Computed values

The (11-20) surface of La6NbO12 (space group R-3) (10.2-Å-thick slab) was studied in PBEsol, where its D(E) averaged from about 0.2 eV below to about 0.2 eV above E_F equals 0.850 states/eV per atom.
TaNb2O6 (space group P42/mnm) was studied in r2SCAN, where its theoretical energy band gap equals 0.00 eV.
Within HSEsol+SOC, the (100) surface of La3B2N4 (space group Immm) (5.4-Å-thick slab) is found to have a theoretical energy band gap of 0.00 eV.
Within PET-OMat-S (machine-learned potential), neutral Se(Te) (site 1 of 6) in WMo3Se2Te6 (space group Cm) (24-atom supercell, elemental reference states) (remark: doubtful: it includes the strain energy of another functional's geometry) is found to have a defect formation energy of -0.63 eV.
Within PBEsol+D3(BJ), Ba4Sr4SiGe3 (space group P-43m) (remark: doubtful: it includes the strain energy of another functional's geometry) is found to have a formation energy per atom of -0.50 eV/atom.
Within HSE06, the (110) surface of MgYAuCu (space group F-43m) (9.5-Å-thick slab) is found to have a theoretical energy band gap of 0.00 eV.
Within WC, the (100) surface of La3CoBi (space group I4/mcm) (14.9 Å film) is found to have a WF of 1.25 eV.
Within PBEsol, the (11-20) surface of Pb2SeTe (space group R3m) (8.7 Å film) is found to have an electron affinity χ of 3.60 eV.
Pt(Li) in LiSr2SiO4F (space group P21/m) (substitution level 1/4) was studied in PET-OMat-S (machine-learned potential), where its substitution energy E_sub equals 6.05 eV.
Within HISS, the (11-20) surface of In5NP4 (space group R3m) (6.1-Å-thick slab) is found to have an IP of 5.97 eV.
The (010) surface of Ca6O5F (space group C2/m) (10.1 Å film) was studied in HISS, where its WF equals 3.08 eV.
Within r2SCAN+rVV10+SOC, Mo2S2SeTe (space group R3m) is found to have a formation energy per atom of -0.75 eV/atom.